Crystal, Space group, Method, Remark, Energy of mixing from NaLaSe2 and NaLaS2 in the R-3m structure [meV/atom]
Na2La2Se3S, "Cm, No. 8", HSE06, doubtful: it includes the strain energy of another functional's geometry, 3.354